Task: estimate the r²SCAN + transition-state theory result for oxygen vacancy in amorphous InGaZnO4 (168-atom sample no. 2) (remark: a learned potential made the glass; not checked against measurements).
Answer: log₁₀(D / cm² s⁻¹) in charge state +2 at 100 °C -16.8, log₁₀(D / cm² s⁻¹) in charge state +2 at 200 °C -13.6, log₁₀(D / cm² s⁻¹) in charge state +2 at 300 °C -11.6 and log₁₀(D / cm² s⁻¹) in charge state +2 at 400 °C -10.2